V_O defect in amorphous InGaZnO4 (realization no. 4 of the 168-atom cell) was studied in HSE06 hybrid DFT (remark: a learned potential made the glass; not checked against measurements), where its activation energy for long-range migration out of the deepest trap site, charge +2 equals 1.52 eV.